Calculated properties

ZnBeS2 (Pmn21), at 300 K | r²SCAN | κ_lat (a axis) 24 W m-1 K-1 | lattice contribution to the b-axis thermal conductivity 18 W m-1 K-1 | lattice part of the thermal conductivity along c 18 W m-1 K-1
SnP (I4mm) | PBEsol + SOC | a-axis resistivity at 300 K 5.6 μΩ cm | ρc(300 K) 28 μΩ cm
HfZr2N3 (P-3m1) | r²SCAN | Tc with μ* = 0.10 16 K | Tc with μ* = 0.16 10 K
tetragonal CdIn4I6 (P4/mnc, no. 128) | r²SCAN+rVV10 | average on-site force constant of Cd 56 N/m | average on-site force constant of In 16 N/m | average on-site force constant of I 38 N/m